Computed values

crystal; case; method; remark; stable charge q between the valence and conduction band edges of a-InGa3Zn2O8 [e]
near-interfacial V_O defect containing 2 added H atoms, a-HfO2 on a-InGa3Zn2O8; d_int = 1.4 Å (in a-InGa3Zn2O8, from interface #1); r2SCAN; "one site in one model; shallow levels aren't counted; the passivant doesn't stay bonded at the defect; includes a wider rearrangement of the stack"; 4
interstitial H near the interface of amorphous Al2O3 on amorphous InGa3Zn2O8; 1.3 Å into the amorphous InGa3Zn2O8 from interface 2, bonded to 1 O at charge +1, bonded to 1 Ga + 1 In at charge -1; HSE06; "one site in one model; shallow levels aren't counted"; 1